DFT results

compound & space group & case & functional & density of electronic states g(E) within roughly 0.4 eV on either side of the Fermi level [states/eV per atom] \\
\hline
ordered Hf$_{0.625}$Zr$_{0.375}$Si & C2 & - & RPBE & 0.319 \\
ordered PtSSe$_{0.75}$Te$_{0.25}$ & P3m1 & in the unit cell of Mo$_4$S$_4$Se$_3$Te & PBE+D3(BJ) & 0.616 \\